Calculated properties

Formula & Case & Method & Remark & Result \\
\hline
In-Ga-Zn oxide (amorphous, 1:3:6 metal atomic ratio) & H atom (neighbours Zn at 1.64 Å (which has 3 O), Zn at 1.75 Å (3 O); nearest O at 2.68 and 2.70 Å) at an O vacancy holding one H (charge +1; as H on metal; the missing O was bonded to 1 Ga and 3 Zn; nearest metals Zn at 1.6 Å, Ga at 2.3 Å, Zn at 2.5 Å, Ga at 3.0 Å and Zn at 3.2 Å) & LAK on r2SCAN geometries & such values missed their lab check, which had only other elements; a learned potential made the glass; the sign means little, as η is near 1 & NQCC C_Q for ²H 0.045 MHz; quadrupolar asymmetry parameter η_Q 0.84 \\
the aqueous cleavage of the Si-H bond of SiH2(GeH3)-H (a cluster model of SiGe) by acid hydrolysis with H3O⁺ & 3 further explicit waters, etchant at 1 mol/L, direct path with no adduct & r2SCAN-D4/SMD//B3LYP-D4 & this method missed its lab check; probably too high, as the hydronium must stay beside the bond & relative Gibbs energy of the pre-reactive complex (25 °C, separated reactants as zero) 32.8 kJ mol⁻¹; G(TS) − ΣG(isolated reactants) at 25 °C for Si–O formation and Si–H scission with transfer of 3 H 118.9 kJ mol⁻¹; Gibbs free energy of the product complex relative to the separated reactants at 25 °C -12.5 kJ mol⁻¹ \\